Simulation summary

transition-state theory on optB88-vdW//r2SCAN+rVV10 (no better than guessing on published processes) predicts that the initial uptake of (benzene)(1,3-cyclohexadiene)ruthenium after the inhibitor (dimethylamino)trimethylsilane (100 Pa; a full layer wherever it stays) on bare Ru(0001) surface relative to amorphous SiO2 with 4.1 OH nm⁻² (precursor pressure of 10 Pa) (remark: r2SCAN+rVV10 missed its lab check on sticking probabilities; first steps on ideal surfaces, not a film's selectivity; one patch of a glass that a learned potential made; the limits are for a further step that takes 1 s or no time; the slab has a lower form; this approach missed its lab check on selectivity; uptake on Ru(0001) may be too high; uptake on SiO2 is rough) has a lower limit of log10 of the uptake-rate ratio Ru(0001)/SiO2 at 150 °C of 35.1, a lower limit of log10 of the uptake-rate ratio Ru(0001)/SiO2 at 250 °C of 28.5, a log10(uptake rate on Ru(0001) / uptake rate on SiO2) at 150 °C, upper limit of 44.3 and a log10(uptake rate on Ru(0001) / uptake rate on SiO2) at 250 °C, upper limit of 37.8.